First-principles data

Within MS-B86bl, an ordered InP0.5As0.5(11-20) slab (No. 187) (film thickness 3.9 Å) is found to have a work function of 5.4 eV.
The (10-10) surface of Sr6RhSb2 (P-62m) (15.0 Å film) was studied in r²SCAN (remark: doubtful), where its density of states within about 0.2 eV of the Fermi level equals 0.491 states/eV per atom.